First-principles data

Q: What does PBE give for Y2O2Se (yttrium oxyselenide) (space group P-3m1, trigonal) (+2% [0001] uniaxial strain)?
A: The lattice constant a is 3.825 Å, the lattice parameter c is 6.972 Å, the ρ is 5.428 g/cm3, the mean nearest-neighbour distance is 2.427 Å, the minimum distance from O to its nearest neighbors is 2.284 Å and the first-shell O bond distance (max.) is 2.323 Å.

Task: estimate the rev-vdW-DF2 result for B2NSb (space group Imm2, orthorhombic).
Answer: atomic volume 15 Å3/atom